Within r2SCAN+rVV10 on rescaled PBEsol geometries, the (11 -1 1) surface of Ni [Fm-3m] (unreconstructed, vicinal to (100)) (remark: not checked against measurements) is found to have a work function Φ of 4.92 eV. Within r²SCAN, the (001) surface plane of tetragonal ZrAl3 [I4/mmm] (D023 structure, 17.2 Å slab, relaxed in the 1×1 cell, cut between atomic planes 2.14 Å apart, with 1 Al per cell outermost on one side and 2 Al per cell on the other) (remark: r2SCAN probably overstates the clean faces' magnetism) is found to have a work function Φ (on the side cut with 1 Al per cell outermost) of 4.06 eV and a work function Φ (on the side cut with 2 Al per cell outermost) of 4.21 eV. Within r2SCAN+rVV10 on rescaled PBEsol geometries, the (4 3 -1) surface of WSi2 (C11b structure, unreconstructed, vicinal to (110), third lowest-energy edge termination in PBEsol at midway chemical potentials, whose least coordinated atom is W with 5 neighbours, with 1 fewer Si atom per period than the crystal and its terraces would have) (remark: not checked against measurements) is found to have a work function Φ of 4.08 eV. Within r2SCAN+rVV10 on rescaled PBEsol geometries, the (3 -1 1) surface plane of cubic Pt [Fm-3m] (off-cut from (100), not reconstructed) (remark: not checked against measurements) is found to have a work function Φ of 5.67 eV. The (5 3 -1) surface plane of cubic Ir [Fm-3m] (off-cut from (110), not reconstructed) was studied in r2SCAN+rVV10 on rescaled PBEsol geometries (remark: not checked against measurements), where its work function Φ equals 5.12 eV. Brittle cleavage along a (100) sheet of Ir solutes occupying Mo lattice sites in cubic Mo [Im-3m] (Ir coverage 2.52 atoms nm⁻² or 1 per 4 primitive 1×1 cells, no net cell charge, cleavage through a 1.58 Å interlayer gap, Ir on the relaxed free surface after separation) was studied in r²SCAN (remark: r2SCAN probably overstates the clean faces' magnetism), where its work function Φ (of the face with Ir) equals 3.91 eV. Within r²SCAN, brittle cleavage along a (001) sheet of F solutes occupying Si lattice sites in tetragonal MoSi2 [I4/mmm] (C11b-type structure, F coverage 2.44 nm⁻² (1 per 4 in-plane primitive cells), neutral supercell, cut across a 1.33 Å interplanar gap, both faces Si-terminated, F on the post-cleavage relaxed surface) is found to have a work function Φ (of the face with F) of 4.65 eV. Within r²SCAN, the (311) surface plane of cubic RuAl [Pm-3m] (asymmetric Ru/Al-terminated (1×1) slab, 16.2 Å thick, cut across a 0.45 Å interlayer gap and relaxed) (remark: r2SCAN probably overstates the clean faces' magnetism) is found to have a work function Φ (on the side cut with Ru outermost) of 4.44 eV and a work function Φ (on the side cut with Al outermost) of 4.26 eV. Within r²SCAN, brittle cleavage along a (111) sheet of Sb solutes occupying Rh lattice sites in cubic Rh [Fm-3m] (Sb coverage 4.0 atoms nm⁻² or 1 per 4 primitive 1×1 cells, no net cell charge, cleavage through a 2.19 Å interlayer gap, Sb on the relaxed free surface after separation) is found to have a work function Φ (of the face with Sb) of 4.72 eV.